DFT results

compound & symmetry & theory & bulk modulus [GPa] \\
\hline
tetragonal YRh2P2 & P4/nmm & r2SCAN & 176 \\